First-principles data

compound	symmetry	functional	lowest zone-centre optic mode frequency (negative when imaginary) [cm^-1]
GaPdRhZn	P4mm	PBEsol	111.2